Ba3SrPd4Te4 in C2, no. 5 by HSE06 → mean bond length at the Ba site for 12-fold coordination 3.547 angstrom, mean bond length at the Sr site for 12-fold coordination 3.531 angstrom